With DFT-r2SCAN, we obtain for PtSeTe (P-3m1) a DOS within ~0.4 eV of EF of 0.329 states/eV per atom.